Computed values

HfTa5W6 in Immm, (001) surface, 13.7 Å film by GAM (remark: doubtful: it includes the strain energy of another functional's geometry) → surface energy per unit area 3.5 J/m^2
Ni2GaS3 in Cc, (010) surface, 10.8 Å film by PBEsol → surface energy per unit area 0.6 J/m^2